First-principles data

When K2VCl3F (010) (Immm) (slab thickness = 12.2 Å) is calculated with r²SCAN (remark: not the ground state), the net magnetization is 0.4 μB per atom.